{"formula": "MgZn3Se4", "sg": "P-43m", "case": "Rh on Mg's site, an ordered alloy", "xc": "r²SCAN", "remark": "the spin is unsure", "local magnetic moment on the Rh atom in charge state 0, within its PAW sphere [Bohr magnetons]": 1.90, "local magnetic moment on the Rh atom in charge state -1, within its PAW sphere [Bohr magnetons]": 1.46}